DFT results

formula & system & method & remark & O 1s binding energy relative to the average for oxygen in the defect-free film [eV] \\
\hline
amorphous InGaZnO4 cooled from the melt at 3 K/ps & O atom (of a hydroxyl; neighbours Ga at 1.90 Å (which has 4 O), Ga at 2.03 Å (5 O); H at 0.978 Å; 0.98 Å from the defect) at interstitial H (charge +1; as a hydroxyl; nearest metals Ga at 2.3 Å, Ga at 2.4 Å, In at 2.6 Å, Ga at 3.0 Å and Ga at 3.0 Å) & r2SCAN ΔSCF & a learned potential made the glass; without the cell's charged background, about 0.2 eV higher per unit of positive charge & 1.34 \\